First-principles data

crystal & space group & case & method & remark & result \\
\hline
SnSi$_3$O$_8$ & R3m, rhombohedral & - & PBE+D3 & doubtful: it includes the strain energy of another functional's geometry & heat of formation -2.23 eV per atom \\
delta3-molybdenum mononitride & - & ε_[0001] = +1%, uniaxial & PBE & - & average DOS within approximately ±0.4 eV of the Fermi level 0.421 states/eV per atom; axial stress under uniaxial loading (tensile positive) 5.936 GPa \\